Simulation summary

MnCl2(10-14), reaction Mn(NH3)2* + 2 Cl* → Mn vacancy + MnCl2(NH3)2(g) at a top Mn atom (originally bonded to 5 Cl), 1.58 nm² cell | RPBE//r2SCAN+rVV10 (remark: not checked against measurements) | desorption energy of the etch product: 0.61 eV
clean MgO(100), reaction MgCl2(TMEDA)* + 2 H* (on O) → Mg vacancy holding 2 H + MgCl2(TMEDA)(g) (TMEDA = tetramethylethylenediamine) at a top Mg atom (originally bonded to 5 O), 1.41 nm² supercell | HSE06-D3(BJ)//r2SCAN+rVV10 (remark: not checked against measurements; a state may be metastable) | desorption energy of the etch product: 2.53 eV
NiCl2(10-14) with one added NiCl2 unit, reaction Ni(py)* + 2 Cl* → NiCl2(py)(g) (py = pyridine) at the added Ni atom (originally bonded to 4 Cl), 1.44 nm² cell | HSE06-D3(BJ)//r2SCAN+rVV10 (remark: not checked against measurements) | desorption energy of the etch product: 2.06 eV
amorphous HfO₂ with 6.7 F/nm², reaction Hf(PMe3)2* + 4 F* → Hf vacancy + HfF4(PMe3)2(g) at a top Hf atom (originally bonded to 5 F and 1 O), 1.19 nm² supercell | rev-vdW-DF2//r2SCAN+rVV10 (remark: not checked against measurements; a state may be metastable; crowded by its periodic images; one patch of a glass that a learned potential made; the surface is metastable, as it has a lower form) | desorption energy of the etch product: 3.33 eV
CdF2(111), reaction Cd(hfac)* + F* → Cd vacancy + CdF(hfac)(g) at a top Cd atom (originally bonded to 7 F), 1.50 nm² cell | rev-vdW-DF2//r2SCAN+rVV10 (remark: not checked against measurements) | desorption energy of the etch product: 3.36 eV
YF₃(010), reaction Y(py)* + 3 F* → Y vacancy + YF3(py)(g) (py = pyridine) at a top Y atom (originally bonded to 8 F), 1.66 nm² supercell | rev-vdW-DF2//r2SCAN+rVV10 (remark: not checked against measurements) | desorption energy of the etch product: 5.17 eV
ScF₃(100) (5-fold-coordinated site), reaction ScCl2* + F* → Sc vacancy + ScFCl2(g) at a top Sc atom (originally bonded to 5 F), 1.62 nm² supercell | rev-vdW-DF2//r2SCAN+rVV10 (remark: not checked against measurements; a state may be metastable; the vacancy's form may be peculiar to r2SCAN+rVV10) | desorption energy of the etch product: 4.81 eV
HfF₄(100), reaction Hf(SCH3)3* + F* → Hf vacancy + HfF(SCH3)3(g) at a top Hf atom (originally bonded to 6 F), 1.52 nm² supercell | r2SCAN+rVV10 (remark: not checked against measurements; a state may be metastable) | desorption energy of the etch product: 4.11 eV
SnF₄(001), reaction SnCl3* + F* → Sn vacancy + SnFCl3(g) at a top Sn atom (originally bonded to 6 F), 1.65 nm² supercell | r2SCAN+rVV10 (remark: not checked against measurements; a state may be metastable) | desorption energy of the etch product: 2.77 eV
clean hexagonal La₂O₃(0001) surface, reaction LaCl3(PMe3)2* + 3 H* (on O) → La vacancy holding 3 H + LaCl3(PMe3)2(g) at a top La atom (originally bonded to 6 O), 1.20 nm² supercell | ωB97M-V//r2SCAN+rVV10 (remark: not checked against measurements; a state may be metastable; the last uptake includes an O atom's return to its site) | desorption energy of the etch product: 4.41 eV
LaCl₃(10-10), reaction La(hfac)2* + Cl* → La vacancy + LaCl(hfac)2(g) at a top La atom (originally bonded to 8 Cl), 1.96 nm² supercell | ωB97M-V//r2SCAN+rVV10 (remark: not checked against measurements) | desorption energy of the etch product: 4.90 eV
amorphous GaF₃, reaction Ga(hfac)* + 2 F* → Ga vacancy + GaF2(hfac)(g) at a top Ga atom (originally bonded to 5 F), 1.39 nm² supercell | RPBE//r2SCAN+rVV10 (remark: not checked against measurements; one site of one small amorphous model) | desorption energy of the etch product: 1.16 eV